{"compound": "Cs₂Cd₂SPo₂", "space_group": "C2/m", "system": "(010)-oriented surface, 4.7 Å thick film", "method": "r2SCAN+rVV10", "electron affinity [eV]": 2.57}
{"compound": "MgCuZn2Se4", "space_group": "I-42m", "system": "(100) surface, 5.6 Å film", "method": "r2SCAN meta-GGA", "mean density of states in a window of roughly ±0.2 eV centred on EF [states/eV per atom]": 0.391}
{"compound": "KHBr₂", "space_group": "I4/mcm", "method": "HSE06 hybrid DFT", "formation energy per atom [eV atom⁻¹]": -1.13}
{"compound": "Sc3Ga", "space_group": "Pm-3m", "method": "HSE06 hybrid DFT", "compression modulus [GPa]": 67}
{"compound": "NiAs-type MgTe", "space_group": "P6₃/mmc", "system": "Re_Mg defect, 1 out of 18", "method": "revM11", "remark": "doubtful", "calculated width of the largest electronic gap close to EF [eV]": 5.925, "experiment": "undoped MgTe (phase not stated): band gap = 3.49 eV"}
{"compound": "Mn₂Fe₄PdPtCo₄", "space_group": "C2/m", "method": "rMS-RPBEl", "mean density of states in a window of roughly ±0.4 eV centred on EF [states/eV per atom]": 0.595, "spin polarisation in the vicinity of the Fermi level [%]": -48.54, "max. atomic spin moment ms [μB]": 3.750}
{"compound": "MgLa3Y2", "space_group": "P4/mmm", "method": "DFT (PBEsol)", "lowest zone-centre optic mode frequency (negative when imaginary) [cm^-1]": 50.60}
{"compound": "Li₂O", "space_group": "P4₂/mnm", "system": "(001)-oriented surface, 9.2 Å thick film", "method": "r2SCAN meta-GGA", "surface energy per unit area [J m⁻²]": 1.29}
{"compound": "Ag₂TeI₄", "space_group": "I4/m", "system": "P_Te defect, 1 out of 4", "method": "PBEsol+SOC", "net μ_spin per cell [μB]": 0.992, "max. atomic spin moment ms [μB]": 0.345, "maximum absolute m_orb over all atomic sites [μB]": 0.001}
{"compound": "WReS₄", "space_group": "P-1", "method": "rVV10", "cell volume per atom [Å^3/atom]": 19.2}
{"compound": "Zr", "space_group": "Fm-3m", "system": "W_Zr defect, 1 out of 27", "method": "HSE06 hybrid DFT", "mean density of states in a window of roughly ±0.4 eV centred on EF [states/eV per atom]": 1.170}
{"compound": "Mo6Co", "space_group": "I4/mmm", "method": "DFT (PBEsol)", "magnetization M [μB/atom]": 0.23}
{"compound": "BaAg5Ga2", "space_group": "Immm", "system": "(010) surface, 3.8 Å film", "method": "HSE06 hybrid DFT", "remark": "doubtful: it includes the strain energy of another functional's geometry", "surface energy per unit area [J m⁻²]": 0.72}
{"compound": "RuFeIr₄", "space_group": "Pmmm", "system": "(110)-oriented surface, 6.5 Å thick film", "method": "HSE06 hybrid DFT", "remark": "doubtful", "workfunction [eV]": 5.17}
{"compound": "Ta5W2VC8", "space_group": "Cm", "system": "neutral C vacancy (next to 3 Ta and 3 W), 48-atom cell", "method": "HSE06 hybrid DFT", "mean density of states in a window of roughly ±0.4 eV centred on EF [states/eV per atom]": 0.265}
{"compound": "Ag2HgSiS3Te", "space_group": "Cm", "system": "(010) surface, 11.9 Å film", "method": "DFT (PBEsol)", "electron affinity [eV]": 4.65}
{"compound": "TiPSe", "space_group": "Immm", "system": "(100)-oriented surface, 10.0 Å thick film", "method": "v2-sregTM", "mean density of states in a window of roughly ±0.2 eV centred on EF [states/eV per atom]": 0.343}
{"compound": "Ag2SnGeBr6", "space_group": "R3", "system": "neutral H interstitial, 40-atom cell", "method": "HSE06 hybrid DFT", "calculated width of the largest electronic gap close to EF [eV]": 2.178, "calculated HOMO-LUMO gap [eV]": 0.000}
{"compound": "Ca2Ir2GaAl", "space_group": "C2/c", "method": "optPBE-vdW", "mean density of states in a window of roughly ±0.4 eV centred on EF [states/eV per atom]": 0.410}
{"compound": "Sr₂RuFeO₆", "space_group": "C2/m", "system": "neutral V_Ru defect, 40-atom cell, chemical potentials of the pure elements", "method": "DFT (PBEsol)", "energy of formation [eV]": 2.47}
{"compound": "L12 Ni₃Ge", "system": "(111)-oriented surface, 6.1 Å thick film", "method": "r2SCAN meta-GGA", "mean density of states in a window of roughly ±0.2 eV centred on EF [states/eV per atom]": 1.158}
{"compound": "Li2MoOF5", "space_group": "Cm", "system": "neutral Mo-on-Li antisite, 27-atom cell", "method": "CAM-B3LYP", "remark": "doubtful", "calculated width of the largest electronic gap close to EF [eV]": 3.549}
{"compound": "YSc₂Al₆", "space_group": "P6/mmm", "system": "(10-10)-oriented surface, 13.4 Å thick film", "method": "DFT (PBEsol)", "surface energy per unit area [J m⁻²]": 1.39}
{"compound": "Hf₄VGa₃", "space_group": "I4/mcm", "system": "(100)-oriented surface, 10.4 Å thick film", "method": "HSE06 hybrid DFT", "workfunction [eV]": 3.94}